* HCHO(ads) → HCO(ads) + H(ads) on acetylacetonate-covered Rh(111) (1.9 ligands/nm²), 1.57 nm² cell, acac: acetylacetonate: optB88-vdW//rev-vdW-DF2 (remark: the same calculation in rev-vdW-DF2 missed its lab check on clean surfaces' barriers) energy barrier for the surface reaction from the adsorbed initial state 0.22 eV, Ea,rev (from separately adsorbed products) 0.51 eV
* the reaction SiCl2CH3* → CH3* + SiCl2* on Sc/Si-terminated ScSi(010) (axes c < a < b): rev-vdW-DF2 (remark: this method missed its lab check; only an estimate, as no saddle converged) energy barrier for the surface reaction from the adsorbed initial state 0.62 eV
* cleavage of Si2Cl6* to 2 SiCl3* on Si-terminated Mo3Si(110) at 3.0 PF3 nm⁻² precoverage, A = 1.35 nm²: r2SCAN+rVV10//rev-vdW-DF2 (remark: the same calculation in rev-vdW-DF2 missed its lab check on clean surfaces' barriers; the layer rearranges into a higher form than its reference, and a lower one may exist; only an estimate, as no saddle converged) energy barrier for the surface reaction from the adsorbed initial state 0.99 eV
* reaction Al(CH3CH(CH2)CH3)(hfac)* → Al(CH3CH(CH2)CH3)* + hfac* on Al/Cu-terminated θ-CuAl2(101), hfac: hexafluoroacetylacetonate: r2SCAN+rVV10//rev-vdW-DF2 (remark: the same calculation in rev-vdW-DF2 missed its lab check; the saddle has no imaginary mode on a rigid slab) energy barrier for the surface reaction from the adsorbed initial state 1.40 eV
* reaction HfCpNCl2* → HfNCl2* + (Cp)* on Hf/N-terminated HfN(100): rev-vdW-DF2 (remark: this method missed its lab check; the saddle is mainly another motion than the bond's breaking) energy barrier for the surface reaction from the adsorbed initial state 1.83 eV
* SiHCl3* → SiHCl2* + Cl* on NiSi(111) (Ni/Si-terminated) with 1.9 nm⁻² of preadsorbed acetylacetonate, 1.54 nm² cell, acac: acetylacetonate: r2SCAN+rVV10//rev-vdW-DF2 (remark: the same calculation in rev-vdW-DF2 missed its lab check on clean surfaces' barriers; the path may rise further; only an estimate, as no saddle converged) energy barrier for the surface reaction from the adsorbed initial state 0.36 eV, Ea,rev (from separately adsorbed products) 1.69 eV, saddle-point energy with respect to the gaseous reactant -0.15 eV
* the reaction Ru(acac)3* → Ru(acac)2* + acac* on Ru(10-15) precovered with 8.9 H per nm², 1.69 nm² cell, acac: acetylacetonate: r2SCAN+rVV10//rev-vdW-DF2 (remark: the same calculation in rev-vdW-DF2 missed its lab check on clean surfaces' barriers) energy barrier for the surface reaction from the adsorbed initial state 0.38 eV, saddle-point energy with respect to the gaseous reactant -4.01 eV, TS energy shift, covered minus clean surface, gas-referenced 1.74 eV
* reaction Mo(CH2CHCH2)Cp(CO)2* → MoCp(CO)2* + CH2CHCH2* on Mo(321) precovered with 6.6 CO per nm², A = 1.67 nm²: optB88-vdW//rev-vdW-DF2 (remark: the same calculation in rev-vdW-DF2 missed its lab check on clean surfaces' barriers; an adsorbate's ring lies on the surface, and has nearly left its metal; the barrier may be far too high, as the path may not begin at the reactant's lowest pose; the saddle is mainly another motion than the bond's breaking) energy barrier for the surface reaction from the adsorbed initial state 0.61 eV
* step Si2H6* → SiH3SiH2* + H* on hfac-precovered Ir(211) (1.6 hfac/nm²), 1.82 nm² cell, hfac: hexafluoroacetylacetonate: rev-vdW-DF2 (remark: this method missed its lab check on clean surfaces' barriers; it may split as it lands) energy barrier for the surface reaction from the adsorbed initial state 0.18 eV
* the reaction CH3CH(CH3)OH* → CH3CH(CH3)O* + H* on Si/Ti-terminated C54-TiSi2(131) (axes a < b < c): RPBE//rev-vdW-DF2 energy barrier for the surface reaction from the adsorbed initial state 0.56 eV, saddle-point energy with respect to the gaseous reactant -0.21 eV
* MoCl5(ads) → MoCl4(ads) + Cl(ads) on tetragonal MoSi2(112) (Si termination, Cl precoverage 4.8 nm⁻²), A = 1.24 nm²: RPBE//rev-vdW-DF2 (remark: the surface itself rearranges; the layer rearranges into a higher form than its reference, and a lower one may exist; it may split as it lands; the reactant is unbound in this method, so this means little) energy barrier for the surface reaction from the adsorbed initial state 0.50 eV
* the reaction Al(acac)Cl2* → AlCl2* + acac* on Al-terminated NiAl(100), acac: acetylacetonate: optB88-vdW//rev-vdW-DF2 (remark: the same calculation in rev-vdW-DF2 missed its lab check; an adsorbate has partly split; DFT didn't follow the whole path) energy barrier for the surface reaction from the adsorbed initial state 0.90 eV